Computed values

La6RuPt2 [P21/c, No. 14] was studied in DFT-r2SCAN, where its N(E_F) equals 1.00 per eV per atom.
Ti12In3Bi [Pmmm, No. 47] was studied in DFT-r2SCAN, where its N(E_F) equals 0.79 per eV per atom.
Rh5Ir4Pt [P4/mmm, No. 123] was studied in DFT-r2SCAN, where its N(E_F) equals 1.09 per eV per atom.
Within DFT-r2SCAN, La4Cu3O4S4 [I-42m, No. 121] is found to have a N(E_F) of 0.43 per eV per atom.
Within DFT-r2SCAN, Zr2FeCo6 [C2/m, No. 12] is found to have a N(E_F) of 0.80 per eV per atom.
Ti3Pt2Ga4 [C2/m, No. 12] was studied in DFT-r2SCAN, where its N(E_F) equals 0.35 per eV per atom.
Within DFT-r2SCAN, Hf3FePd12 [P4/mmm, No. 123] is found to have a N(E_F) of 0.099 per eV per atom.
Within DFT-r2SCAN, CaLaPd6 [P-6m2, No. 187] is found to have a N(E_F) of 0.35 per eV per atom.
Within DFT-r2SCAN, ErPt2 Laves phase is found to have a N(E_F) of 0.53 per eV per atom.
Mn5SiB2 [I4/mcm, No. 140] was studied in DFT-r2SCAN, where its N(E_F) equals 0.52 per eV per atom.
Mg2HfIn3 [Cmmm] was studied in DFT-r2SCAN, where its N(E_F) equals 0.31 per eV per atom.
Within DFT-r2SCAN, V8Ga41 [R-3] is found to have a N(E_F) of 0.26 per eV per atom.